Crystal; Symmetry; System; Functional; Remark; Result
gaseous PI2; -; name: phosphorus diiodide; B2GP-PLYP-D3(BJ)//ωB97X-D3(BJ); not checked against measurements; "vertical ionization energy 8.05 eV; adiabatic ionization energy (AIE) 8.05 eV; VEA 1.80 eV; adiabatic electron affinity 1.99 eV; vertical detachment energy (VDE) of the anion 2.00 eV"
TaSi2; P6422; (10-11) surface, outer planes as cut: Si/TaSi/Ta/TaSi at depths of 0.0/0.5/1.1/1.7 Å; optB88-vdW//rev-vdW-DF2; not checked against measurements; specific surface energy (at mid-range chemical potentials) 2.1 J/m²
a free-standing (111) film of 3 cation layers cut from polar orthorhombic (Pca21) HfO2; -; polar axis c, with 1 × (F⁻ added on the positive face and O replaced by F on the negative face) per 45 Å² cell; r²SCAN+rVV10; not checked against measurements; "bulk-referenced out-of-plane strain between cation planes 1 and 2 (labeled from the face with positive bound polarization charge) 0.3 %; bulk-referenced out-of-plane strain between cation planes 2 and 3 (labeled from the face with positive bound polarization charge) -0.4 %"
cubic Sc2O3; -; Ge_Sc center, 8a site, CN = 6 (O), d_avg = 2.12 Å; r²SCAN with HSE06 band edges; "the host's gap may be too narrow; this method missed its lab check"; "E(+1/-1) - E_VBM 4.14 eV; E_CBM - E(+1/-1) 1.56 eV"
adsorbed RuF on Ru(0001) with preadsorbed O at 11.8 atoms/nm²; -; periodic surface cell of 1.02 square nanometres; optB88-vdW//rev-vdW-DF2; the same calculation in rev-vdW-DF2 missed its lab check on clean surfaces; "reaction energy of formation from solid ruthenium, gaseous HF and gaseous H2 1.18 eV; shift in adsorption energy vs. the clean surface (positive if weaker) 1.06 eV"
initially clean MgO(100) with 11.4 nm⁻² of O replaced, each by 2 F; -; reaction O(surface) + 2 HF(g) → 2 F(surface) + H2O(g), in-plane supercell area: 1.41 nm2; r²SCAN+rVV10; "not checked against measurements; a rebuilt layer, which a real surface needn't reach; the slab may be too thin"; "average ΔE of reaction over the coverage range from zero to the present coverage -2.23 eV; mean reaction energy between 8.5 nm⁻² and this coverage -1.74 eV"
the Σ43 (335)[1-10] symmetric tilt grain boundary in rock-salt TaC; -; -; LAK + Landauer transport; the same calculation in r2SCAN missed its lab check on pure metals' clean boundaries; "specific resistance 1.16 fΩ m²; 1 − T̄ (T̄ = mean electron transmission probability) 56.6 %; specific Landauer conductance (per unit area) 0.4895 ×10¹⁵ S/m²"
Li2AgAl; F-43m; averaged over orientations, single crystal with fully diffuse surfaces; RPBE + a Boltzmann size-effect model; "not checked against measurements; its bulk resistivity comes from a calculation that missed its lab check"; "ρ(295 K) of a square wire, w = h = 5 nm 25.2 micro-ohm cm; ρ(295 K) of a square wire, w = h = 10 nm 16.2 micro-ohm cm; ρ(295 K) of a square wire, w = h = 20 nm 11.6 micro-ohm cm; ρ(295 K) of a square wire, w = h = 50 nm 8.97 micro-ohm cm"
a-In–Ga–Zn–O with cation ratio In:Ga:Zn = 1:4:1; -; "Ga atom (bonded to 4 O; 2.93 Å from the defect) at an O vacancy (charge +2; the missing O was bonded to 1 In and 2 Ga; nearest metals Ga at 2.1 Å, Ga at 2.3 Å, Ga at 2.5 Å, In at 2.9 Å and Ga at 2.9 Å)"; LAK on r²SCAN geometries; "such values missed their lab check; a learned potential made the glass"; C_Q(⁷¹Ga) 17.7 MHz
gaseous TaCl4(NH2)⁺; -; doublet, cation of: amidotetrachlorotantalum; ωB97X-D3(BJ); -; "center-to-ligand d_min(Ta–Cl) 2.233 Å; longest centre–ligand distance r_max(Ta–Cl) 2.246 Å; Ta–N separation 2.290 Å; min ∠Cl-Ta-Cl 98 deg; ∠(Cl–Ta–Cl)_max 118 deg; smallest Cl–Ta–N bond angle 78 deg"
dissociation of adsorbed SiHCl3 into adsorbed SiHCl2 and adsorbed Cl on the Ru/Si-terminated (110) surface of CsCl-type RuSi; -; -; harmonic transition-state theory on RPBE//rev-vdW-DF2; "it probably has a faster way to split; DFT didn't follow the whole path"; "base-10 logarithm of the per-site reverse rate constant in s⁻¹ at 300 °C and unit coverages -3.7; log10 of the reaction probability per gas-surface collision at 300 °C -17.2"
isolated system of one neutral oxygen atom and one neutral gold atom; -; lowest electronic state found, relative to the separated-atom limit; scalar-relativistic ωB97M-V; not checked against measurements; pair potential V(r) at r = 1.8 Å -1.987 eV
glassy InGaZnO4; -; "O atom (bonded to 1 In, 1 Ga and 2 Zn; 3.36 Å from the defect) at an O vacancy (charge 0; the missing O was bonded to 2 Ga and 1 Zn; nearest metals Ga at 2.3 Å, Zn at 2.7 Å, Ga at 3.1 Å, Ga at 3.2 Å and Zn at 3.5 Å)"; r²SCAN; "not checked against measurements; a learned potential made the glass; includes a lasting rearrangement of the glass; with the core hole its sign may differ"; "initial-state O 1s core-level binding energy shift relative to the O average in the defect-free film 0.22 eV; ΔEB(O 1s, initial state) with respect to the same site in the defect-free cell 0.18 eV"
4H-SiC; P6_3mc; Cr_C center, 4H, Cr_C(k), q = +1, 3 unpaired spins, relaxed to an off-site Cr_i–V_C-like geometry, no phonon–carrier scattering, orientational average; PBEsol (partly with r²SCAN force constants) + T-matrix and Boltzmann transport; "the same calculation in r2SCAN missed its lab check on dopants that give free carriers; the defect's scattering is probably a little low; leaves out scattering by the defect's spin or reorientation; from a small supercell, whose images affect the defect strongly"; "defect density threshold for 10% suppression of κph at T = 300 K 1.7e+18 cm^-3; defect density threshold for 50% suppression of κph at T = 300 K 2.9e+19 cm^-3"
amorphous SiO2 with 4.1×10¹⁴ OH/cm²; -; inhibitor layer of butanethiol (bound by BuSH + OH* → C4H9S* + H2O), 1.45 nm² periodic slab model; optB88-vdW//r²SCAN+rVV10; "r2SCAN+rVV10 missed its lab check on layers' densities and losses; one patch of a glass that a learned potential made; the full layer is unfavourable at 200 °C and 100 Pa; the slab has a lower form; this layer may not form"; saturation packing density, limited by available sites or by a loss of over 0.5 eV in energy gain relative to the first molecule 3.4 molecules per nm²
dissociative attachment of a free electron to CFCl2Br (gas phase, products CCl2Br⁻ and F); -; -; r²SCAN-D4//ωB97X-D3(BJ); not checked against measurements; thermodynamic threshold energy at 0 K 2.31 eV
TiN; Fm-3m; bound S–vacancy pair, with the vacancy on the N site,, S neighboring 6 Ti, incl. N vacancy formation, μ_S from S2(g), μ_N from pure N; r²SCAN; not checked against measurements; "heat of solution without zero-point correction 2.75 eV; heat of solution with zero-point correction 2.81 eV"
Al2O3 with an amorphous structure; -; one Kr atom, diffusion bottleneck of a single cell, in an Al5O5 ring, centered 1.56 Å from the closest atom of the guest-free glass, closest contact d(Kr–O) = 2.46 Å; transition-state theory on r²SCAN+rVV10; "not checked against measurements; a learned potential made the glass; bonds of the glass change; one of the path's saddles is unconfirmed, so the barrier may be too low; a lower path may be missing; the top is approximate, as no saddle converged; uncertain by an order of magnitude or more; a real film may be far more permeable"; "base-10 logarithm of the gas permeability of that cell in mol/(m·s·Pa) at 25 °C in the dilute limit -123.0; base-10 logarithm of the gas permeability of that cell in mol/(m·s·Pa) at 200 °C in the dilute limit -82.8; base-10 logarithm of the gas permeability of that cell in mol/(m·s·Pa) at 400 °C in the dilute limit -62.4"
single Cu adatom on Mo(110) with Zr in a quarter of its top layer; -; -; GGA-PBEsol; "not checked against measurements; the added element's arrangement is assumed"; adatom migration barrier for hopping in the most favorable direction 0.684 eV
AlIn3As4; P-43m; Sb_As center, ordered phase of the alloy; r²SCAN+rVV10 with HSE06 band edges; -; only stable charge state q 0.00 e
wurtzite BeO; P63mc; H on O's site, charge -1, H relaxed off the site, like an interstitial beside a vacancy, no free-carrier scattering, 1e20 defects/cm³, averaged over directions; HSE06 (partly with r²SCAN force constants) + T-matrix and Boltzmann transport; "the same calculation in r2SCAN missed its lab check on dopants that give free carriers; the defect's scattering is probably a little low"; "phonon thermal conductivity degradation (T = 300 K) 56 %; additional thermal resistivity at 300 K 3.4 m K/kW"
wurtzite AlN with Zn on 4.17% of the cation sites and Sn on 4.17% of the cation sites; -; stress-free, one quasi-random Al44Zn2Sn2N48 cell, single domain; GGA-PBEsol; not checked against measurements; "elastic stiffness C11 363 GPa; elastic stiffness C12 133 GPa; elastic stiffness C13 106 GPa; elastic stiffness C33 346 GPa; elastic stiffness C44 104 GPa"
fragmentation of surface-bound CH2CCHCCH into CH2CCHC and CH adsorbates on NiSi(010) (Ni and Si in the terminating layer, unit cell edges b < a < c); -; -; r²SCAN+rVV10//rev-vdW-DF2; not checked against measurements; energy of reaction with all species adsorbed separately 0.12 eV
Si; -; Sc_Si center, spin magnetic moments of 0 and 1 μB in charge states +1 and 0, respectively, metastable in charge state 0; HSE06; "it has rearranged away from the named sites; such values missed their lab check"; "FWHM at 0 K of the luminescence from electron capture by a centre of charge +1 0.10 eV; emission bandwidth at 0 K for hole capture by a center of charge 0 0.11 eV"
C; Fd-3m; 30° Shockley partial dislocation, Burgers vector 1/6⟨112⟩, line along ⟨110⟩, glide plane (111), core structure: glide set, with its core atoms paired along the line, dipole array with cores 11 Å apart; r²SCAN; not checked against measurements; "minimum bond angle at the core 91 deg; maximum bond angle at the dislocation core 125 deg; lower bound of the signed atomic volume change (Voronoi, vs. bulk) at the core -6.0 %; most positive relative deviation of a core atom's Voronoi cell volume from its bulk value 9.7 %"
clean Ir(111); -; "surface Ir atom (bonded to H and 9 Ir; level with the adsorbate-free surface's top heavy atom; one of 3 alike) beside the adsorbed product of the step Ru(EtCp)2 → C14H17Ru* + H* (Ru(EtCp)2 dissociates at a C-H bond of an ethyl's CH3), adsorption density 0.98 nm⁻²"; RPBE ΔSCF on r²SCAN+rVV10 geometries; "its lab check passed, but had no case like this; the product may have lower forms"; "binding energy of the Ir 4f7/2 photoemission line (zero at the Fermi level, calibrated using one measured line) 60.32 eV; Ir 4f7/2 core-level shift with respect to the substrate line -0.49 eV"
amorphous In-Ga-Zn oxide (In:Ga:Zn = 2:1:3); -; "Ga atom (bonded to 4 O; to 5 O without the defect; 2.38 Å from the defect) at an O vacancy (charge 0; the missing O was bonded to 2 In, 1 Ga and 1 Zn; nearest metals In at 1.9 Å, In at 2.2 Å, Ga at 2.4 Å, Zn at 3.0 Å and Zn at 3.4 Å)"; LAK on r²SCAN geometries; "such values missed their lab check; a learned potential made the glass; includes a lasting rearrangement of the glass"; C_Q(⁷¹Ga) 23.9 MHz
hydrogen adatom on a free-standing trigonal-prismatic (2H) MoSe2 monolayer; -; -; r²SCAN+rVV10; "the same atoms are lower as another defect; not checked against measurements"; ΔHf(q = 0) vs H2 gas 1.73 eV
interstitial O near the interface of amorphous HfO2 on amorphous In3GaZn2O8; -; 0.4 Å into the amorphous In3GaZn2O8 from interface 1, bonded to 1 Hf + 1 O + 2 Zn at charge 0, bonded to 2 In + 2 Zn at charge -2; HISS; "one site in one model; a metastable level in HSE06; the glass itself may hold the carrier; not converged with the cell's size; the same calculation in HSE06 missed its lab check"; ε(0/-1) − E_VBM, a-In3GaZn2O8 2.53 eV
HfFCl2 + Cl⁺ + 2e⁻ channel in the electron ionization of gas-phase HfFCl3; -; -; r²SCAN-D4//ωB97X-D3(BJ); not checked against measurements; thermodynamic threshold energy at 0 K 18.29 eV
the gas-phase dissociative electron attachment e⁻ + WF5(SH) → WF4(SH)⁻ + F; -; -; ωB97M-V//ωB97X-D3(BJ); "not checked against measurements; a ground state's spin is unsure"; thermodynamic threshold energy at 0 K 1.98 eV
Rh(c-CH2CHCHCHCHCH)* → Rh* + c-CH2CHCHCHCHCH* on Rh(211); -; -; r²SCAN+rVV10//rev-vdW-DF2; "this method puts whole depositions too far uphill; the slab's lower magnetic state isn't used"; energy of reaction with all species adsorbed separately 0.10 eV